| Formula | Space group | Functional | Computed minimum direct band gap [eV] |
|---|---|---|---|
| CsTlBr₂ | R3̄m | HSE06 hybrid DFT | 4.327 |
| In₂AlN₃ | I4̄m2 | HSE06 hybrid DFT | 1.545 |